r2SCAN meta-GGA gives an additional O atom in a-W4N (in one simulation cell, at the energetically most favorable site, 2.07, 2.11, 2.11 and 2.23 Å from neighboring W atoms) (remark: a most stable site has a host atom moved to another place, and a lower one may have been missed; a learned potential made the glass) an AIM charge of O of -1.20 e, an approximate partial volume of O of 8.9 Å³ and a maximum atomic displacement in the host (occurring for N) of 2.82 Å.